Computed values

a-Ta$_{2}$O$_{5}$ with a surface OH coverage of 4.7 per nm², pyridine adsorbed, 1.27 nm² supercell, gas pressure 10 Pa
functional: transition-state theory on r2SCAN+rVV10
remark: not checked against measurements; one patch of a glass that a learned potential made; the slab has a lower form
log10 of the equilibrium fractional coverage by the intact molecule, ignoring reactions (250 °C): -0.3

bare Cu(111), RuO4 adsorbed on a full inhibitor layer of benzenethiol (bound by PhSH → C6H5S* + ½ H2; 5.4 per nm²), 1.48 nm² cell, gas at 10 Pa
functional: transition-state theory on optB88-vdW//r2SCAN+rVV10
remark: not checked against measurements; the adsorbed precursor is ionized, so this holds only at about one per cell; with estimated vibrations
log10 of the equilibrium fractional coverage by the intact molecule, ignoring reactions (250 °C): -3.2

a-HfO$_{2}$ with a surface OH coverage of 6.7 per nm², (cyclopentadienyl)tris(dimethylamido)hafnium adsorbed on a full inhibitor layer of iodoethane (bound by EtI → C2H5* + I*; 1.7 per nm²), less one molecule per cell,, 1.19 nm² supercell, gas pressure 10 Pa
functional: transition-state theory on r2SCAN+rVV10
remark: not checked against measurements; one patch of a glass that a learned potential made; with estimated vibrations
log10 of the equilibrium fractional coverage by the intact molecule, ignoring reactions (250 °C): -3.1

a-SiO$_{2}$ with a surface OH coverage of 4.1 per nm², methoxo(methyl)bis(methylcyclopentadienyl)hafnium adsorbed, 1.45 nm² supercell, gas pressure 10 Pa
functional: transition-state theory on optB88-vdW//r2SCAN+rVV10
remark: not checked against measurements; one patch of a glass that a learned potential made; the reference surface relaxed to a lower form; the slab has a lower form
log10 of the equilibrium fractional coverage by the intact molecule, ignoring reactions (250 °C): 0.0

bare Ru(0001), dicarbonyl(cyclopentadienyl)cobalt adsorbed, 1.01 nm² cell, gas at 10 Pa
functional: transition-state theory on rev-vdW-DF2//r2SCAN+rVV10
remark: this method missed its lab check on desorption
log10 of the equilibrium fractional coverage by the intact molecule, ignoring reactions (250 °C): 0.0

amorphous WO$_{3}$ with 4.1 × 10¹⁴ OH/cm² (model of W native oxide), tetrakis(dimethylamido)hafnium adsorbed on a full inhibitor layer of bis(dimethylamino)dimethylsilane (bound by SiMe2(NMe2)2 + 2 H* → SiC4H13N* + C2H7N; 2.0 per nm²), less one molecule per cell,, 1.46 nm² supercell, gas pressure 10 Pa
functional: transition-state theory on optB88-vdW//r2SCAN+rVV10
remark: not checked against measurements; one patch of a glass that a learned potential made; with estimated vibrations
log10 of the equilibrium fractional coverage by the intact molecule, ignoring reactions (250 °C): -4.5

a-Al$_{2}$O$_{3}$ with a surface OH coverage of 7.2 per nm², MoOCl4 adsorbed on a full inhibitor layer of bis(dimethylamino)dimethylsilane (bound by SiMe2(NMe2)2 + H* → SiC4H12N* + C2H7N; 1.8 per nm²), 1.11 nm² supercell, gas pressure 10 Pa
functional: transition-state theory on r2SCAN+rVV10
remark: not checked against measurements; one patch of a glass that a learned potential made; the slab has a lower form; with estimated vibrations
log10 of the equilibrium fractional coverage by the intact molecule, ignoring reactions (400 °C): -8.0

W (110), bare, trichloro(cyclopentadienyl)hafnium adsorbed on a full inhibitor layer of aniline (bound by aniline → C6H6N* + ½ H2; 2.0 per nm²), less one molecule per cell,, 1.48 nm² supercell, gas pressure 10 Pa
functional: transition-state theory on rev-vdW-DF2//r2SCAN+rVV10
remark: not checked against measurements; with estimated vibrations
log10 of the equilibrium fractional coverage by the intact molecule, ignoring reactions (250 °C): 0.0

pristine TiN(100), tricarbonyl(trimethylenemethane)ruthenium adsorbed on a full inhibitor layer of butyltrihydroxysilane (bound by Si(nBu)(OH)3 → SiC4H11O3* + ½ H2; 5.6 per nm²), 1.78 nm² supercell, gas pressure 10 Pa
functional: transition-state theory on rev-vdW-DF2//r2SCAN+rVV10
remark: not checked against measurements; its electronic state is in doubt; with estimated vibrations
log10 of the equilibrium fractional coverage by the intact molecule, ignoring reactions (250 °C): -11.4

Mo (110), bare, hexafluoroacetylacetone (enol) adsorbed, 1.12 nm² supercell, gas pressure 10 Pa
functional: transition-state theory on optB88-vdW//r2SCAN+rVV10
remark: not checked against measurements
log10 of the equilibrium fractional coverage by the intact molecule, ignoring reactions (250 °C): 0.0

a-Si$_{3}$N$_{4}$ with 4.3 NH$_{2}$/nm² and 4.3 NH/nm², hexanethiol adsorbed, 1.16 nm² supercell, gas pressure 10 Pa
functional: transition-state theory on ωB97M-V//r2SCAN+rVV10
remark: not checked against measurements; one patch of a glass that a learned potential made; the slab has a lower form
log10 of the equilibrium fractional coverage by the intact molecule, ignoring reactions (250 °C): -5.8

disordered RuO$_{2}$/Ru(0001) with 3.8 OH nm⁻², a stand-in for ruthenium's native oxide, MoCl5 adsorbed on a full inhibitor layer of acetic acid (bound by AcOH + OH* → C2H3O2* + H2O; 3.8 per nm²), less one molecule per cell,, 1.57 nm² supercell, gas pressure 10 Pa
functional: transition-state theory on rev-vdW-DF2//r2SCAN+rVV10
remark: not checked against measurements; its electronic state is in doubt; one patch of a glass that a learned potential made; the reference layer relaxed to a lower form; with estimated vibrations
log10 of the equilibrium fractional coverage by the intact molecule, ignoring reactions (400 °C): -3.3